Calculated properties

non-crystalline Ga–Ge–Se (22 at.% Ga, 15 at.% Ge and 63 at.% Se) | r²SCAN+rVV10 (remark: a learned potential made the glass) | specific heat capacity in the harmonic approximation at 500 K 0.321 J/g·K | specific heat capacity in the harmonic approximation at 600 K 0.323 J/g·K
a-Ti–Ni–Fe (56 at.% Ti, 32 at.% Ni and 12 at.% Fe) | r²SCAN (remark: a learned potential made the glass) | density 6.18 g/cm³